[r2SCAN, against HSE06's band edges] c-Zr3N4 (space group No. 220), Ni interstitial: defect donor level below the conduction band edge = 1.07 eV, depth of the deepest CTL from the closest band edge = 0.50 eV
[r2SCAN+rVV10, against HSE06's band edges] realgar (As4S4) (space group No. 14), P interstitial: defect donor level below the conduction band edge = 2.20 eV, acceptor ionization energy ΔEA from the valence band edge = 1.02 eV, depth of the deepest CTL from the closest band edge = 1.02 eV
[r2SCAN, against HSE06's band edges] Ruddlesden–Popper Ti3Sr4O10, Y atom occupying a Ti lattice site: defect donor level below the conduction band edge = 2.63 eV, acceptor ionization energy ΔEA from the valence band edge = 0.73 eV, depth of the deepest CTL from the closest band edge = 0.73 eV
[r2SCAN+rVV10, against HSE06's band edges] Zn2Cd2TeSe3 (space group No. 5), Sb atom occupying a Te lattice site: defect donor level below the conduction band edge = 1.59 eV, acceptor ionization energy ΔEA from the valence band edge = 0.66 eV, depth of the deepest CTL from the closest band edge = 0.66 eV, defect emission peak energy = 0.90 eV, classical capture barrier = 0.92 eV